Computed values

* InAs [F-43m], in biaxial tension in (100), equal strains in the plane, free along its normal: r2SCAN meta-GGA biaxial modulus (at small strain) 78 GPa